RPBE run on ordered Ba0.5Sr0.5Pb3(0001) slab in P3m1 finished: adsorption energy of atomic oxygen at the GGA-RPBE level = 0.32 eV